At the hybrid DFT (HSE06) level, a Si dangling bond back-bonded to three O atoms near the Si(001)/SiO2 interface, model 3 (3.6 Å into the amorphous SiO2 from interface 2, total charge 0, reaction: Si• + H2O → Si-OH + H) (remark: one path at one site in one model; the bonds that change differ from those named; the products have a lower arrangement; not checked against measurements) shows an energy of the final state with respect to the neutral dangling bond plus free H2O of -0.55 eV.